Calculated properties

At the HSE06 level, the (110) surface of Mg2HgZnSe4 (I-42m) (ending in HgZnSe2 over Se, from the bulk band edges) shows an ionization potential of 6.7 eV.

According to r²SCAN, a (101̄1) slab of B6 Ba7 O18 Pd1 (R3̄) (terminated by B over O, from the bulk band edges) has an ionization potential of 5.7 eV.

At the HSE06 level, a (100) slab of Bi6 Mg1 Nb3 O18 (P1) (terminated by O over Bi, from the bulk band edges) shows an ionization potential of 6.8 eV.

According to r²SCAN+U, the (10-10) surface of Ba3MnSn2O9 (P-3m1) (ending in half a plane of O over BaMnO, from the bulk band edges) has an ionization potential of 6.0 eV.

At the HSE06 level, a (010) slab of N9 O1 Si5 Y3 (Pbcm) (terminated by SiO (out of SiON₂) over 2 N, from the bulk band edges) shows an ionization potential of 6.3 eV.

At the r²SCAN level, a (001) slab of La3 N1 O1 Se2 (C2/m) (terminated by Se over La, from the bulk band edges) shows an ionization potential of 5.5 eV.

At the HSE06 level, the (100) surface of Cd3ZnO4 (Pmn21) (ending in O over 2 Cd, from the bulk band edges) shows an ionization potential of 6.3 eV.

At the HSE06 level, the (100) surface of Ca3Ga2N4 (C2/c) (ending in half a plane of Ca over CaN, from the bulk band edges) shows an ionization potential of 2.4 eV.